Within r²SCAN, Mo on the Mn site (Mo_Mn) in intermetallic WMn4Al (#216) (1 in 16) (remark: doubtful) is found to have a net magnetic moment of the simulation cell (spin only) of 18.15 Bohr magnetons.
Within r²SCAN, Mg on the Ag site (Mg_Ag) in intermetallic Co3Ag (#187) (1 in 9) (remark: doubtful: the cells may differ in a second way, such as a distortion that only some of them made, so their differences needn't come from the stated change) is found to have a substitutional energy of -0.9 eV.
Au substituting for Pt (next to 4 Al, 4 Ni and 4 Pt) in Pt4Ni3Al2 (C2/m) (1 in 16) was studied in r²SCAN+rVV10, where its density of states within about 0.4 eV of the Fermi energy equals 0.930 states/eV per atom.
Within BLYP, Cd on the Lu site (Cd_Lu) in lutetium pyrosilicate (#12) (1 in 6) (remark: doubtful: it includes the strain energy of another functional's geometry) is found to have a substitutional energy of 8.3 eV.
intermetallic PtPdNi2 (#166) was studied in HSE06, where its calculated energy band gap equals 0.0 eV.
Within HSE06, the intermetallic CrRh (110) surface (#123) (7.4 Å film) is found to have a density of states within about 0.2 eV of the Fermi energy of 0.552 states/eV per atom, a degree of spin polarisation around EF of 59.86 % and a max. atomic spin moment ms of 3.890 Bohr magnetons.
intermetallic TiFe2Co5 (#139) was studied in PET-OMat-S (machine-learned potential), where its softest optical mode frequency at q = 0 (negative if unstable) equals 165.1 1/cm.
A neutral vacancy on the Si sublattice (V_Si) (site 6 of 9) in ordered Ge0.5Si4.5C (#25) (48-atom cell) was studied in r²SCAN, where its average outward movement of the atoms coordinating the defect site equals -0.299 angstrom and its maximum change in position of a host atom equals 0.396 angstrom.
Ti on the Ge site (Ti_Ge) in pyrite-type GeN2 (1 in 8) was studied in DD-PBE0, where its calculated widest band gap in the vicinity of the Fermi level equals 2.029 eV and its calculated E_LUMO − E_HOMO equals 2.029 eV.
the intermetallic RhPd (10-11) surface (#164) (9.1 Å film) was studied in LDA, where its calculated energy band gap equals 0.0 eV.
calcium cobalt sulfide (CaCoS2) (#59) was studied in r²SCAN, where its atomic volume equals 18 Å^3/atom.
Within GGA-PBEsol, Zn on the Au site (Zn_Au) in a sheet of ordered AuBr0.5I0.5 (12.5% Zn) is found to have a separation of the outermost nuclei along the surface normal of 4.564 angstrom, a mean dopant-site bond length (CN = 6) of 2.648 angstrom and a per-atom area change ΔA/A0 of 6.211 %.